Q: What does PBEsol give for a (10-11)-cut slab of RuRh (about 9 Å thick ({20-21} on the underlying hexagonal axes), with Co for the outermost Rh)?
A: The theoretical band-gap energy is 0.00 eV.

Task: estimate the HSEsol result for W4Mo3 (space group C2/m, no. 12).
Answer: theoretical band-gap energy 0.00 eV

Task: estimate the PBEsol result for VCr2Mn (space group F-43m).
Answer: theoretical band-gap energy 0.00 eV

Task: estimate the PBEsol+SOC result for U3FePt2Ga3 (space group P-6, no. 174) (remark: doubtful).
Answer: theoretical band-gap energy 0.00 eV

Q: What does HSE06 give for Ba2UMnS5O (space group I4mm, no. 107)?
A: The theoretical band-gap energy is 1.62 eV.

Q: What does HISS give for a (010) film of Tl4InI5 (about 10 Å thick, with Na for the outermost In)?
A: The theoretical band-gap energy is 2.73 eV.

Task: estimate the LDA result for a (11-20) slab of Ta2RuCoSi2 (space group R-3m, no. 166) (7.8 Å film).
Answer: theoretical band-gap energy 0.00 eV

Q: What does HSE06 give for Ti3Au4Al (space group I4/mmm)?
A: The theoretical band-gap energy is 0.00 eV.